First-principles data

amorphous InGaZnO4 (a-InGaZnO4), O atom (bonded to 2 In and 1 Zn; to 2 In and 2 Zn without the defect; 2.53 Å from the defect) at interstitial H (charge -1; as H on metal; nearest metals Ga at 1.6 Å, Zn at 1.7 Å, In at 2.9 Å, Zn at 3.0 Å and Zn at 3.5 Å); LAK on r²SCAN geometries (remark: such values missed their lab check; a learned potential made the glass; usually not the lowest form at this charge; includes a lasting rearrangement of the glass); oxygen-17 quadrupolar coupling C_Q: 3.73 MHz